crystal & symmetry & case & functional & remark & quadrupole coupling constant eQV_zz/h for titanium-47 [MHz] \\
\hline
ordered Hf$_{0.5}$Zr$_{0.5}$O$_{2}$ & Pc & F-on-O substitution neighboring a Ti-on-Hf substitution (F$_{\mathrm{O}}$–Ti$_{\mathrm{Hf}}$), polar orthorhombic phase, Hf and Zr in alternate (001) planes, charge +2, spin 1/2, on the O site with 1 Hf and 2 Zr at a mean 2.11 Å, about C1 symmetry, nucleus: Ti with 6 O at 1.88 to 2.11 Å and 1 F at 2.44 Å, part of the defect, 2.1 Å from the atom with the most spin & r2SCAN on HSE06 geometries & not checked against measurements & 46.8 \\
rutile TiO2 & P42/mnm & W on Ti's site, charge 0, spin 1, about Cs symmetry, nucleus: Ti with 6 O at 1.88 to 2.01 Å, 2.89 Å from the atom with the most spin & PBEsol on HSE06 geometries & not checked against measurements & 20.3 \\